[HSE06@PBE] ordered PbHgS₁.₇₅Se₀.₂₅ in Cm, no. 8: calculated minimum direct band gap = 1.760 eV
[MACE-MPA-0 (machine-learned potential)] PdTe2 in P-3m1, +1% biaxial strain in the (0001) plane: lowest Γ-point phonon frequency excluding acoustic modes (imaginary reported as negative) = 59.42 1/cm
[rev-vdW-DF2] MgSnS₂ in P4mm, no. 99 (remark: doubtful): c-axis lattice parameter = 4.070 Å
[PBE] Cd₂CrO₄ in I4/mmm, no. 139, at 15 GPa: volume = 11.0 A^3/atom
[MS2] ordered Sn₁.₅Si₁.₅C in P3m1, no. 156, constrained to the Ge₃Si₃C₂ lattice: calculated bandgap energy = 0.00 eV
[PW91] Ag2CO3 in C2/m: calculated minimum direct band gap = 0.387 eV
[PBE] TlCl (thallium(I) chloride) in Fm3̄m, no. 225, under uniaxial strain of +0.75% in the [001] direction: ρ = 5.718 g/cm3, average nearest-neighbor distance = 3.256 Å, shortest Tl–X distance (X in the first shell) = 3.256 Å, longest Tl–X distance (X = first-shell neighbor) = 3.285 Å, mean lateral strain ε_lat = -0.141 %; vs experimental value: unstrained TlCl (NaCl structure, Fm-3m): density 6.37 g/cm³
[PBEsol] ordered HfGe₀.₅Si₀.₅Se in P4̄m2, no. 115: volume = 17.9 A^3/atom